{"formula": "the reaction HI* → H* + I* on Si-terminated Mo3Si(110) precovered with 6.7 I per nm²", "case": "1.35 nm² cell", "xc": "RPBE//rev-vdW-DF2", "ETS − EIS, with the adsorbed reactant as initial state [eV]": 0.89, "Ea,rev (from separately adsorbed products) [eV]": 0.49}
{"formula": "H loss from Co(CH₂CHCH₂)(CO)₃* to give Co(CH₂CHCH)(CO)₃* and H* on the Si-terminated (111) facet of CoSi₂ already carrying 8.1 Cl adatoms per nm²", "case": "surface cell area 1.49 nm²", "xc": "optB88-vdW//rev-vdW-DF2", "remark": "the same calculation in rev-vdW-DF2 missed its lab check on clean surfaces' barriers; the surface itself rearranges; the barrier may be too high, as the path starts above the reactants' lowest state; the layer rearranges into a higher form than its reference, and a lower one may exist", "ETS − EIS, with the adsorbed reactant as initial state [eV]": 2.01}
{"formula": "bond scission of adsorbed CF₂O that gives CF₂* and O* on rhodium (100)", "xc": "RPBE//rev-vdW-DF2", "remark": "the reactant is unbound in this method, so this means little", "ETS − EIS, with the adsorbed reactant as initial state [eV]": 0.87}
{"formula": "bond scission of adsorbed CHCHCHCHCHCH that gives CHCHCHCHCCH* and H* on tungsten (110)", "xc": "RPBE//rev-vdW-DF2", "ETS − EIS, with the adsorbed reactant as initial state [eV]": 0.15}
{"formula": "reaction Al(CH3)2(Cp)* → Al(CH3)2* + (Cp)* on Al-terminated θ-CuAl2(001)", "xc": "optB88-vdW//rev-vdW-DF2", "remark": "the same calculation in rev-vdW-DF2 missed its lab check; an adsorbate's ring lies on the surface, and has nearly left its metal; DFT didn't follow the whole path", "ETS − EIS, with the adsorbed reactant as initial state [eV]": 0.09}
{"formula": "the reaction SiCl2I* → SiCl2* + I* on Si/Ti-terminated Ti5Si3(0001)", "xc": "rev-vdW-DF2", "remark": "this method missed its lab check; the program warned about an electronic state", "ETS − EIS, with the adsorbed reactant as initial state [eV]": 0.60}
{"formula": "the reaction Ir(MeCp)(cod)* → Ir(cod)* + (MeCp)* on Ir(111) precovered with 5.6 CO per nm²", "case": "1.61 nm² cell, cod: 1,5-cyclooctadiene", "xc": "RPBE//rev-vdW-DF2", "remark": "DFT didn't follow the whole path; the reactant is unbound in this method, so this means little", "ETS − EIS, with the adsorbed reactant as initial state [eV]": 1.91}
{"formula": "the reaction Mo(CO)* → Mo* + CO* on Mo/Si-terminated tetragonal MoSi2(110)", "xc": "rev-vdW-DF2", "remark": "this method missed its lab check", "ETS − EIS, with the adsorbed reactant as initial state [eV]": 0.05}
{"formula": "reaction Sc(cyclo[C(CH2)CHCHCHCH])(MeCp)2* → Sc(MeCp)2* + cyclo[C(CH2)CHCHCHCH]* on Sc/Si-terminated ScSi(010) (axes c < a < b)", "xc": "RPBE//rev-vdW-DF2", "remark": "an adsorbate's ring lies on the surface, and has nearly left its metal", "ETS − EIS, with the adsorbed reactant as initial state [eV]": 0.52}
{"formula": "reaction NiCp(NO)* → Ni(NO)* + (Cp)* on Ni/Si-terminated NiSi(111) precovered with 5.2 CH3 per nm²", "case": "surface cell area 1.16 nm²", "xc": "RPBE//rev-vdW-DF2", "remark": "the layer rearranges into a higher form than its reference, and a lower one may exist; an adsorbed state may be short-lived; a lower path may have been missed; the reactant is unbound in this method, so this means little", "ETS − EIS, with the adsorbed reactant as initial state [eV]": 1.52}
{"formula": "reaction chd* → cyclo[CH2CHCHCHCHCH]* + H* on Ru(0001) precovered with 1.9 chd per nm²", "case": "1.59 nm² cell, chd: 1,3-cyclohexadiene", "xc": "rev-vdW-DF2", "remark": "this method missed its lab check on clean surfaces' barriers", "ETS − EIS, with the adsorbed reactant as initial state [eV]": 0.08}
{"formula": "reaction Mo(PhMe)2* → Mo(cyclo[C(CH2)CHCHCHCHCH])(PhMe)* + H* on Mo(110) precovered with 9.1 H per nm²", "case": "surface cell area 1.75 nm²", "xc": "RPBE//rev-vdW-DF2", "remark": "the reactant is unbound in this method, so this means little", "ETS − EIS, with the adsorbed reactant as initial state [eV]": 0.30}